According to rev-vdW-DF2, an ordered monolayer of the carboxylic acid C12H24O2 (R-COOH → RCOO* + H*, R = undecyl, H* on a surface anion) on bare Cu2O(111) (4.84 molecules per nm², 3 per cell) (remark: this kind of calculation missed its lab check; such changes were mostly too negative; a non-stoichiometric surface may be more stable; not every molecule is bonded to the surface; protons moved, so the layer isn't quite the equation's product; includes a rearrangement of the surface) has a change in work function on coating (the step in the vacuum level, with no band bending) of -1.46 eV.
According to optB88-vdW//rev-vdW-DF2, AlH2Cl(a) → AlHCl(a) + H(a) on the Al-terminated (001) face of θ-CuAl2 (remark: this method puts whole depositions too far uphill) has a reaction energy (each species adsorbed separately) of 0.03 eV.
According to DFT-HSE06, monoclinic (P21/c) ZrO2 with Cr on 12.5% of the cation sites and compensating vacancies on 3.12% of the O sites (stress-free, one quasi-random Zr28Cr4O62 cell) (remark: not checked against measurements) has a shortest edge of the pseudocubic cell of 5.103 Å, a middle edge of the pseudocubic cell of 5.181 Å and a longest edge of the pseudocubic cell of 5.266 Å.
According to CCSD(T)//ωB97X-D3(BJ), the gas-phase electron–BOCl collision process yielding the BO⁺ fragment ion, a neutral Cl atom and 2 free electrons (remark: not checked against measurements) has a thermochemical threshold energy at 0 K of 18.09 eV.
At the transition-state theory on ωB97M-V//r2SCAN+rVV10 level, the reaction SiF4(g) → SiF3* + F* (dissociative adsorption; SiF3 goes to the C atom and F to the Si atom) at an atom of a step's edge and a top atom bonded to it (bare C and bare Si) on otherwise hydrogen-covered (0001) face of 4H-SiC with bilayer steps (surface cell area 2.62 nm²) (remark: r2SCAN+rVV10 missed its lab check on barriers) shows a log10 of the rate of crossing the barrier in s⁻¹ (from the gas at 1 Torr, per free site, 1100 °C) of 3.1, a log10 of the rate of crossing the barrier in s⁻¹ (from the gas at 1 Torr, per free site, 1350 °C) of 3.0, a log10 of the rate of crossing the barrier in s⁻¹ (from the gas at 1 Torr, per free site, 1600 °C) of 3.0 and a log10 of the rate constant of crossing the barrier in s⁻¹ (from the adsorbed state, 1100 °C) of 11.5.
According to optB88-vdW//rev-vdW-DF2, the reaction AlHCl2* → AlHCl* + Cl* on Ni(111) (remark: the same calculation in rev-vdW-DF2 missed its lab check; DFT didn't follow the whole path) has an activation barrier from the adsorbed reactant of 0.03 eV and an energy of the transition state relative to the gas-phase reactant of -1.70 eV.
At the PBE0-D3(BJ)//ωB97X-D3(BJ) level, the gas-phase ligand exchange MoH2Cp2 + AlH3 → MoH3Cp + AlH2Cp (remark: not checked against measurements) shows a reaction enthalpy at 298 K of 234.2 kJ/mol.
According to r2SCAN+rVV10, the (100) surface of tetragonal (P42/nmc) ZrO2 (indexed on the primitive cell, bare, lowest termination found) (remark: not checked against measurements) has a surface energy of 1.65 J/m².
According to rev-vdW-DF2, decomposition of adsorbed RhCl(CO) to adsorbed RhCl and adsorbed CO on Rh(111) with 7.9 preadsorbed O atoms per nm² (1.01 nm² surface supercell) (remark: the barrier may be too high, as the path starts above the reactants' lowest state; the layer rearranges into a higher form than its reference, and a lower one may exist; the search may have missed a lower arrangement of the layer) has a Rh-C distance in the transition state (breaking bond) of 2.63 Å, a magnitude of the transition state's imaginary frequency (rigid slab) of 95 cm-1, a net Bader charge on the adsorbate in the transition state of -0.15 e and a zero-point correction to the forward barrier of -0.02 eV.
At the a collision-limit estimate on PBE0-D3(BJ) level, the gas-phase reaction YPhCl2 → YCl2 + Ph (remark: not checked against measurements) shows a log10 of an upper bound on the high-pressure rate constant in s⁻¹ (200 °C) of -17.1, a log10 of an upper bound on the high-pressure rate constant in s⁻¹ (300 °C) of -10.9 and a log10 of an upper bound on the high-pressure rate constant in s⁻¹ (400 °C) of -6.5.
At the r2SCAN ΔSCF on r2SCAN+rVV10 geometries level, a C atom (bonded to 2 H, C and Ga) of intact adsorbed GaEt3 on bare, unpassivated (110) RuAl (adsorbed at a surface density of 1.00 × 10¹⁴ per cm²) (remark: not checked against measurements; partly dissociated, with a bond stretched by over 18%; at best metastable, as a reacted form is lower) shows a core-level C 1s binding-energy shift (relative to C bonded to 2 H, C and Ga in gaseous GaEt3, after adding the adsorbate-free surface's work function) of -1.05 eV, an initial-state part of the C 1s shift (relative to C bonded to 2 H, C and Ga in gaseous GaEt3, after adding the adsorbate-free surface's work function) of 0.98 eV and a final-state (screening) part of the C 1s shift (relative to C bonded to 2 H, C and Ga in gaseous GaEt3, after adding the adsorbate-free surface's work function) of -2.03 eV.
According to rev-vdW-DF2, loss of one H atom from adsorbed CHCHCHC to the surface, forming CHCHCC* and H*, on Al-terminated Al3Ti(110) (remark: this method missed its lab check) has an activation barrier from the adsorbed reactant of 0.96 eV.
According to LAK on r2SCAN geometries, an In atom (neighbours O at 2.05, 2.14, 2.20, 2.26 and 2.32 Å; nearest metal In at 3.29 Å; 3.48 Å from the defect) at an O vacancy (charge +1; the missing O was bonded to 3 In; nearest metals In at 2.3 Å, In at 2.4 Å, In at 2.8 Å, In at 3.0 Å and In at 3.2 Å) in In-Zn-O in the amorphous phase (In:Zn at. ratio 5:1) (remark: not checked against measurements; a learned potential made the glass; it may ionize in a larger cell; the isotropic part lacks core polarization; this form is never the stable one in HSE06) has an isotropic ¹¹⁵In hyperfine coupling of 128 MHz, a principal ¹¹⁵In hyperfine value (smallest in size) of 126 MHz, a principal ¹¹⁵In hyperfine value (middle in size) of 127 MHz and a principal ¹¹⁵In hyperfine value (largest in size) of 130 MHz.
At the transition-state theory on HSE06-D3(BJ)//r2SCAN+rVV10 level, the reaction [C5H7O2]* + Mo(NtBu)2(NMe2)2 → NMe2* + [C5H7O2]Mo(NtBu)2(NMe2) (Mo(NtBu)2(NMe2)2 = bis(tert-butylimido)bis(dimethylamido)molybdenum) at a full inhibitor layer of acetylacetone (enol) (bound by Hacac + NH2* → C5H7O2* + NH3; 3.4 per nm²) on a-Si3N4 with 4.3 NH2/nm² and 4.3 NH/nm² (surface cell area 1.16 nm², p = 10 Pa) (remark: not checked against measurements; crowded by its periodic images; from a constrained structure, not a true saddle; its edge-sharing tetrahedra may be unusually reactive; one patch of a glass that a learned potential made; the slab has a lower form; with estimated vibrations) shows a Arrhenius activation energy of the reaction from the adsorbed state (250 °C) of 5.91 eV and a log10 of the rate constant of the reaction from the adsorbed state in s⁻¹ (250 °C) of -46.3.
At the rev-vdW-DF2 level, the band of the Si-O stretch of OH bonded to Si (mixed with the bend of OH bonded to Si; motion of the slab's own bonds; 4 modes per cell) at the reacting site before the step O-H* + Ru(EtCp)(dmpd) → O-Ru(EtCp)* + Hdmpd (dmpd = 2,4-dimethylpentadienyl) on α-cristobalite SiO2(101) surface with 4.9 single silanol groups per nm² (1.6 nm² supercell) shows a mean length of the stretching bonds of 1.644 Å.
According to DFT-r2SCAN, a Zn atom (neighbours O at 2.01, 2.04, 2.05, 2.17 and 2.18 Å; nearest metal In at 2.98 Å) in amorphous mixed oxide of indium, gallium and zinc in the atomic proportions 10:1:1 (sample 2, generated by quenching, no defect introduced) (remark: not checked against measurements; a learned potential made the glass) has an initial-state Zn 1s binding-energy shift (relative to its element's mean in the defect-free film) of 0.10 eV.
According to DFT-PBEsol, Mg-alloyed BaTiO3 perovskite with 1 Mg on the Ba sublattice per 8 formula units (fully relaxed, space group P4mm, pseudocubic a ≤ b ≤ c, single-domain response at constant strain, 0 K) (remark: the same calculation in r2SCAN+rVV10 missed its lab check; the cell is polar, so this may be a frozen ferroelectric's response) has a permittivity between fields of ±1 MV/cm (along b) of 122, a polarization induced by 1 MV/cm (along b) of 10.75 μC/cm² and an energy density stored at 1 MV/cm (along b) of 4.58 J/cm³.
According to a mean-field microkinetic model on optB88-vdW//rev-vdW-DF2 (worse than guessing on published processes), thermal ALD of IrAl on Al/Ir-terminated IrAl(110) from Ir(Me-amd)(CO)2, then AlI3, then H2 (doses: 10 Pa for 2 s then 100 Pa for 10 s then 100 Pa for 10 s, with 5 s purges, Me-amd: N,N'-dimethylacetamidinate) (remark: this model missed its lab check; growth from the precursor alone may be false; the precursor already loosens a ligand as it lands; the model has no sink for the precursor's carbon, so any that stays limits growth; unlimited, CVD-like growth from an endless supply of gas, with solid AlN favoured) has a net Al growth per cycle (200 °C) of 24 atoms/nm² and a net Ir growth per cycle (200 °C) of 24 atoms/nm².
At the RPBE//PBE0-D3(BJ) level, the gas-phase reaction Al(CH3CH(CH2)CH3)F2 → Al(CH3CHCH2)F2 + CH3 (remark: not checked against measurements) shows a reaction enthalpy at 298 K of 284.4 kJ/mol.
According to PBEsol ΔSCF on r2SCAN+rVV10 geometries, a C atom (bonded to 2 H, N and C) of intact adsorbed BuNH2 on amorphous Al2O3 with 7.2 OH groups/nm² (adsorbed at a surface density of 0.90 × 10¹⁴ per cm²) (remark: one small patch, and a learned potential made the glass; the surface is metastable, as it has a lower form) has a core-level C 1s binding energy (from the vacuum level of the adsorbate-free surface, calibrated to one measured line) of 291.65 eV.
At the LDA on r2SCAN+rVV10 geometries level, a free-standing Hf0.5Zr0.5O2 slab (parent phase: polar orthorhombic Pca21, orientation: (011), cation layers: 8) (polar axis c, Hf and Zr in alternate planes, with 1 × (O replaced by NH) on each face per 37 Å² cell, faces named by its polarization as cut) (remark: not checked against measurements) shows an energy of the crystal that it was cut from relative to the bulk monoclinic (P21/c) phase of 43.3 meV per cation.
According to rev-vdW-DF2, C out-diffusion at the Al/Sc-terminated Al3Sc(111) surface (1.1 × 10¹⁴ C atoms/cm², migration from the most favorable site 2.15–4.3 Å deep to the most favorable one no deeper than 2.15 Å) (remark: not checked against measurements; run without spin, though it may be magnetic) has an overall barrier (without zero-point energy) of 1.70 eV, a zero-point correction to the barrier of -0.04 eV and a rate prefactor (300 °C) of 9.9e+12 s⁻¹.
According to r2SCAN+rVV10, a single gold atom on the (110) face of molybdenum has a distance to the nearest Mo atom (at the easiest hop's saddle) of 2.63 Å, a height above the clean surface's outermost atom (at the easiest hop's saddle) of 2.20 Å, a Bader charge (at the easiest hop's saddle) of -0.54 e and a magnitude of its Hirshfeld spin moment (at the easiest hop's saddle) of 0.00 μB.
At the CCSD(T)//ωB97X-D3(BJ) level, the gas-phase dissociation AsH(tBu) → AsH + tBu (remark: not checked against measurements) shows a bond dissociation energy at 0 K of 2.21 eV.
According to harmonic transition-state theory on rev-vdW-DF2, the reaction cyclo[CH(O)CHCHCHCH]* → cyclo[CCH(O)CHCHCH]* + H* on Ru(10-15) (remark: this method missed its lab check on barriers) has a log10 of the forward rate constant in s⁻¹ (200 °C) of 9.0, a log10 of the forward rate constant in s⁻¹ (300 °C) of 9.7, a log10 of the forward rate constant in s⁻¹ (400 °C) of 10.2 and a log10 of the backward rate constant in s⁻¹ (300 °C, per site at unit coverages) of 7.3.
According to PBE0-D3(BJ), gaseous Y(SiH3)Cl2 has a dipole moment of 1.24 D, a HOMO energy of -6.93 eV, a calculated HOMO-LUMO gap of 4.12 eV, a zero-point energy of 65.3 kJ/mol, a standard entropy at 298 K of 395 J/(mol K) and a harmonic wavenumber of the strongest infrared band of 839 cm-1.
At the optB88-vdW//r2SCAN+rVV10 level, the reaction [C2H4]H* + RuO4 → [C2H4]ORuO2(OH)* at a full inhibitor layer of iodoethane (bound by EtI → C2H5* + I*; 2.7 per nm²) on clean (111) surface of copper (1.48 nm² surface unit cell) (remark: not checked against measurements) shows a reaction energy (from the separated reactants to the adsorbed products) of -2.78 eV.
At the optB88-vdW//rev-vdW-DF2 level, cyclo[C(CCH2)CCHCHCH]* + * → cyclo[C(CCH)CCHCHCH]* + H* on NiSi(111) (Ni/Si-terminated) (remark: not checked against measurements) shows a reaction energy (each species adsorbed separately) of -0.38 eV.
At the PBEsol (partly with r2SCAN force constants) + T-matrix and Boltzmann transport level, a Zn_{i} center in Si (q = +1, S = 1/2, n_def = 1 × 10²⁰ cm⁻³, no scattering by free electrons or holes) (remark: the same calculation in r2SCAN missed its lab check on dopants that give free carriers; leaves out scattering by the defect's spin or reorientation) shows a lattice thermal conductivity at 200 K of 95.1 W/(m K), a lattice thermal conductivity at 400 K of 50.5 W/(m K) and a lattice thermal conductivity at 600 K of 35.2 W/(m K).
At the ωB97M-V//ωB97X-D3(BJ) level, the gas-phase dissociation Ge(allyl)Me3⁺ → GeMe3⁺ + allyl (remark: not checked against measurements) shows a dissociation energy at 0 K of 1.07 eV.
According to DFT-PBEsol, polar orthorhombic (Pca21) Hf0.5Zr0.5O2 with Ga on 6.25% of the cation sites and F on 3.12% of the anion sites (stress-free, one quasi-random Hf15Zr15Ga2O62F2 cell, single domain, axis 1 the long one and 3 along the polarization as counted from fluorite) (remark: not checked against measurements) has an elastic constant C11 of 330 GPa, an elastic constant C22 of 369 GPa, an elastic constant C33 of 375 GPa, an elastic constant C23 of 126 GPa, an elastic constant C13 of 101 GPa and an elastic constant C12 of 125 GPa.
According to HSE06-D3(BJ)//r2SCAN+rVV10, the etch step *HfCl2 + *O + HF(g) + HF(g) → *HfCl2-F + *O-H + HF(g) (HF splitting its H-F bond over HfCl2 and O, with a second HF as the proton's relay) on chlorinated monoclinic HfO2(-111), with 2.3 terminal Cl and 6.9 bridging Cl per nm² (at a site where one Hf atom starts bonded to O at 1.98, O at 2.03, O at 2.06, O at 2.17, O at 2.31, Cl at 2.42, Cl at 2.73 Å, 1.31 nm² cell) (remark: not checked against measurements; a higher saddle may lie on the way; includes the strain of a crowded layer) has an activation barrier (from the adsorbed state) of 1.54 eV, a transition-state energy (relative to the separated reactants) of 0.85 eV and a reverse barrier (from the adsorbed products) of 0.63 eV.